DFT results

| Formula | System | Method | Restoring force F acting on the recoiling Mg atom at 37.94 fs [eV/Å] | Restoring force F acting on the recoiling Mg atom at 45.22 fs [eV/Å] | Restoring force F acting on the recoiling Mg atom at 55.34 fs [eV/Å] | Restoring force F acting on the recoiling Mg atom at 66.87 fs [eV/Å] | Restoring force F acting on the recoiling Mg atom at 77.29 fs [eV/Å] |
|---|---|---|---|---|---|---|---|
| fluorinated MgO(111), with 13.1 bridging F per nm² | recoil ejection of Mg from the surface, outward normal kick of 16.58 eV, Mg site with 3 Mg-O and 3 Mg-F bonds to the surface, 0.96 Å down from the uppermost atom, 0.91 nm² surface cell at 0 K, one trajectory | r²SCAN molecular dynamics | 3.47 | 2.50 | 1.48 | 0.73 | 0.34 |